Simulation summary

According to r2SCAN+rVV10, C₁₂H₉Cl₄N₂O₂ [No. 2] has a mean Bader charge (C) of 0.35 e, a mean Bader charge (H) of 0.19 e, a mean Bader charge (O) of -1.20 e, a mean Bader charge (N) of -1.34 e and a mean Bader charge (Cl) of -0.22 e.
At the r2SCAN meta-GGA level, Sc2CoNiAl4 [Amm2] shows a field gradient Vzz (Co) of -1.52 ×10²¹ V/m², a field gradient's asymmetry (Co) of 0.54, a quadrupole coupling size (Co) of 15.4 MHz, a highest NQR line (Co) of 3.20 MHz, a field gradient Vzz (Ni) of 1.68 ×10²¹ V/m² and a field gradient's asymmetry (Ni) of 0.89.
At the r2SCAN meta-GGA level, the 193Ir Mössbauer spectrum of Ga₉Ir₃Eu₂ [No. 63] shows a mean isomer shift against Ir metal of -0.24 mm/s.
According to r2SCAN meta-GGA, GaPOSe₃ [No. 1] has a gap slope with pressure of -76.3 meV/GPa, a computed gap slope with log volume of 1.68 eV, a computed least direct gap slope with log volume of -0.10 eV and a hydrostatic bulk modulus of 22.0 GPa.
According to r2SCAN meta-GGA, LiCeHf2N4 [Cmcm] has a formation energy of -1.76 eV per atom.
At the r2SCAN+rVV10 level, C16H13BrOS [Cc] shows an energy above hull of 190 meV/atom, a cohesive energy of 5.08 eV/atom and a density of 1.67 g/cm³.
According to r2SCAN meta-GGA, MgSi [No. 11] has a states at the Fermi level per eV per atom of its element (Si 3p) of 0.23.
At the r2SCAN+U level, Zn2V3O8 [R-3m] shows a bulk over shear modulus of 2.90, a longitudinal sound speed of 6.98 km/s, a transverse sound speed of 3.39 km/s, a mean sound speed of 3.81 km/s, a Debye temperature of 513 K and a minimum lattice thermal conductivity of 1.6 W/(m K).
At the r2SCAN meta-GGA level, NiYGe₃ [No. 65] shows a volume of 17.9 Å³ per atom.
At the r2SCAN+rVV10 level, C₂₀H₃₄N₄O₈ [No. 2] shows a hole mass (at 23° from [110]) of 40 m_e.
At the r2SCAN meta-GGA level, TiZnSiO₅ [No. 9] shows an electron density of states mass of 2.5 m_e, an effective density of conduction states at 300 K of 9.6e+19 per cm³, a distance to the next conduction band of 0.17 eV, a hole mass of 3.8 m_e, a hole density of states mass of 6.5 m_e and an effective density of valence states at 300 K of 4.1e+20 per cm³.
At the r2SCAN meta-GGA level, SnZnTl₂F₆ [No. 148] shows an electrons per atom (filled shells, Sn 5s) of 1.8, a band centre from the valence band top (filled shells, Sn 5s) of -3.57 eV, an electrons per atom (filled shells, Sn 5p) of 0.8, a band centre from the valence band top (filled shells, Sn 5p) of -5.21 eV, an electrons per atom (filled shells, F 2p) of 5.7 and a band centre from the valence band top (filled shells, F 2p) of -4.17 eV.
According to r2SCAN+U, Ca2NiO4 [I4/mmm] has a spin polarisation at Fermi level of 100 %.
At the r2SCAN meta-GGA level, Sn₄Zn₃RhSr₂ [No. 115] shows a field gradient Vzz (Sr) of -1.50 ×10²¹ V/m², a field gradient's asymmetry (Sr) of 0.10, a quadrupole coupling size (Sr) of 11.1 MHz, a highest NQR line (Sr) of 1.84 MHz, a field gradient Vzz (Rh) of -0.66 ×10²¹ V/m² and a field gradient's asymmetry (Rh) of 0.00.
According to r2SCAN meta-GGA, PdYGe₂ [No. 63] has a resistivity times mean free path along worst axis of 41.4 ×10⁻¹⁶ Ω m².
At the r2SCAN meta-GGA level, V₂Ti [No. 139] shows a mean Bader basin volume (Ti) of 12.7 Å³ and a mean Bader basin volume (V) of 16.8 Å³.